Simulation summary

When AgIn2NiPd2 in P3m1 (on the lattice of NiAgCu2In2) is calculated with DFT-HSE06, the density of states N(E) averaged over approximately E_F ± 0.2 eV is 0.318 states/eV per atom. We ran N12 on CuGa3Sc2 in P3m1 and found that its density of states N(E) averaged over approximately E_F ± 0.2 eV is 0.342 states/eV per atom. We ran DFT-PBEsol on zirconium monosulfide (ZrS) in P4/nmm (-1% uniaxial strain along [100]) and found that its density of states N(E) averaged over approximately E_F ± 0.2 eV is 0.660 states/eV per atom, its Fermi-surface average of v_F is 4.999 10⁵ m/s, its energy difference ΔE with respect to the unstrained lattice is 0.376 meV/atom and its longitudinal stress in uniaxial tension (+) or compression (−) is -0.828 GPa. We ran WC on AsC2Hf4Se in P-6m2 (-0.75% biaxial strain in the (0001) plane) and found that its density of states N(E) averaged over approximately E_F ± 0.2 eV is 0.311 states/eV per atom. When SiW in P4/nmm is calculated with SCAN, the density of states N(E) averaged over approximately E_F ± 0.2 eV is 0.234 states/eV per atom and the Fermi-surface average of v_F is 4.762 10⁵ m/s. When Au5W in P-62m (+2.4% biaxial strain in the (0001) plane) is calculated with DFT (LDA), the density of states N(E) averaged over approximately E_F ± 0.2 eV is 0.539 states/eV per atom, the energy difference ΔE with respect to the unstrained lattice is 17.88 meV/atom and the half-trace of the in-plane stress tensor (compression negative) is 6.949 GPa. We ran DFT-PBEsol on Al4CoNiRh2 in P4mm and found that its density of states N(E) averaged over approximately E_F ± 0.2 eV is 0.428 states/eV per atom, its degree of spin polarisation around E_F is 9.78 % and its max. atomic spin moment m_s is 0.333 μ_B. We ran DFT-PBEsol on BaIrO6Si in P312 (+4.5% shear strain between [0001] and [11-20]) and found that its density of states N(E) averaged over approximately E_F ± 0.2 eV is 0.614 states/eV per atom, its degree of spin polarisation around E_F is 27.49 % and its max. atomic spin moment m_s is 0.655 μ_B. We ran DFT-PBEsol on Lu2O2Sc in I4/mmm (on the lattice of Lu2BiO2) and found that its density of states N(E) averaged over approximately E_F ± 0.2 eV is 1.151 states/eV per atom, its single-crystal elastic constant C11 is 131.6 GPa, its single-crystal elastic constant C12 is 83.41 GPa, its single-crystal elastic constant C13 is 49.43 GPa, its single-crystal elastic constant C33 is 35.22 GPa and its single-crystal elastic constant C44 is 38.67 GPa. We ran SOGGA11 on CSiTiW in R3m and found that its density of states N(E) averaged over approximately E_F ± 0.2 eV is 0.697 states/eV per atom and its Fermi-surface average of v_F is 3.410 10⁵ m/s. When Fe5Pt4Ni in P4/mmm is calculated with OFR2, the density of states N(E) averaged over approximately E_F ± 0.2 eV is 0.702 states/eV per atom, the degree of spin polarisation around E_F is -48.83 % and the max. atomic spin moment m_s is 2.997 μ_B. We ran DFT (LDA) on Co2Ni in P-3m1 and found that its density of states N(E) averaged over approximately E_F ± 0.2 eV is 0.965 states/eV per atom, its Fermi-surface average of v_F is 3.279 10⁵ m/s, its degree of spin polarisation around E_F is -64.60 % and its max. atomic spin moment m_s is 1.593 μ_B.